First-principles data

1. Zn3Si3WO12 in No. 146, Ga_{Zn}, 1 in 6: OFR2 (remark: doubtful: it includes the strain energy of another functional's geometry) ΔE_sub 0.97 eV
2. Ti-Ru-Rh compound Ti2RuRh in No. 225: HSE computed E_g 0.00 eV
3. Y3Ag3SnSe8 (yttrium silver tin selenide) in No. 166, Cd_{Ag}, 1 in 6: PET-OMAD-S+D3(BJ) (machine-learned potential) ΔE_sub -0.81 eV
4. Sc3RhGaAl2Sn2 in No. 38, (010) surface plane, 17.9 Å film: r²SCAN+rVV10 WF 3.91 eV